compound	system	method	remark	result
N-doped NiSi(212)/Si(001) interface (N on Si site)	incorporated dose: 1.69x10^14 at/cm2	DFT-r2SCAN	another sort of site lies lower; the contact is strongly strained; an idealized interface; this method failed its lab check	ΔE vs. main interface site (Si site, atomic layer 1 of Si) 0.42 eV; relative energy (Si site in bulk-like NiSi vs. main interface site) 2.90 eV; relative energy (Ni site in bulk-like NiSi vs. main interface site) 0.48 eV
Ge in place of Si at the interface of SiO2 on Si(110), abrupt model	1.59×10¹⁴ per cm²	DFT-r2SCAN	energies inside the oxide are probably several eV too high; an idealized interface; this method failed its lab check	relative energy (Si site in bulk-like SiO$_2$ vs. main interface site) 3.84 eV
Mg incorporated on Ge or Si sites at the boundary between the Si$_{0.5}$Ge$_{0.5}$ layer and the underlying Si(111)	incorporated dose: 1.95x10^14 at/cm2	DFT-r2SCAN	the alloy is an ordered stand-in	energy with respect to the main interfacial site when replacing Si in the silicon interior 0.49 eV; energy change on moving the solute from the main interface site to a substitutional site in the 6th Si atomic layer 0.49 eV; substitutional impurity energy in the third atomic plane of silicon, referenced to the principal interface site 0.47 eV; ΔE vs. main interface site (Si site, atomic layer 1 of Si) 0.33 eV; total energy with the impurity replacing Ge in the first atomic layer of Si$_{0.5}$Ge$_{0.5}$ minus that with it at the main interface site 0.05 eV; total energy with the impurity replacing Si in the first atomic layer of Si$_{0.5}$Ge$_{0.5}$ minus that with it at the main interface site 0.01 eV
P-doped TiSi(010)/Si(110) interface (P on Si site)	incorporated dose: 1.59x10^14 at/cm2	DFT-r2SCAN	the contact is strongly strained; an idealized interface; this method failed its lab check	relative energy (Si site in bulk-like TiSi vs. main interface site) 0.12 eV
interstitial O at the C49-TiSi$_2$(131)/Si(111) interface	incorporated dose: 1.3x10^14 at/cm2	DFT-HSE06	another sort of site lies lower; an idealized interface; the same calculation in r2SCAN failed its lab check	energy of an interstitial in Si away from the interface, relative to the main interface site 0.70 eV; energy of an interstitial at the interface relative to the main interface site 0.00 eV; energy cost of moving the impurity from the main interface site to an interstitial site in bulk C49-TiSi$_2$ 2.76 eV
Cl as an interstitial at the interface of Mo(110) on 4H-SiC(0001)	1.22×10¹⁴ per cm²	DFT-r2SCAN	another sort of site lies lower; the contact is strongly strained; an idealized interface; this method failed its lab check on Si and Ge	E(interstitial, bulk 4H-SiC) − E(main interface site) 7.49 eV; energy of an interstitial at the interface relative to the main interface site 0.00 eV; ΔE vs. main interface site (Mo site, atomic layer 1 of Mo) -1.30 eV; energy of an interstitial in Mo away from the interface, relative to the main interface site 4.55 eV; energy with respect to the main interfacial site when replacing Mo in the molybdenum interior 1.58 eV
Al-doped NiSi(101)/Si(111) interface (Al on Si site)	incorporated dose: 1.95x10^14 at/cm2	DFT-HSE06	an idealized interface; the same calculation in r2SCAN failed its lab check	energy with respect to the main interfacial site when replacing Si in the silicon interior 1.72 eV; substitutional impurity energy in the third atomic plane of silicon, referenced to the principal interface site 1.39 eV; total energy with the impurity replacing Si in the first atomic layer of NiSi minus that with it at the main interface site 0.14 eV; energy of the impurity replacing Si in the third atomic layer of NiSi with respect to the main interface site 0.00 eV; relative energy (Si site in bulk-like NiSi vs. main interface site) 0.29 eV
N replacing Si at the interface between Si(001) and SiO$_2$, graded interface structure	incorporated dose: 1.69x10^14 at/cm2	DFT-r2SCAN	another sort of site lies lower; a nearly equal site gives another shift; energies inside the insulator are largely the cost of charging the slab; an idealized interface; this method failed its lab check	energy with respect to the main interfacial site when replacing Si in the silicon interior 1.17 eV; energy of an interstitial in Si away from the interface, relative to the main interface site 1.00 eV; energy change on moving the solute from the main interface site to a substitutional site in the 6th Si atomic layer 1.10 eV; substitutional impurity energy in the third atomic plane of silicon, referenced to the principal interface site 0.69 eV; E(Si site, 2nd atomic layer of Si) − E(main interface site) 0.00 eV; ΔE vs. main interface site (Si site, atomic layer 1 of Si) 1.24 eV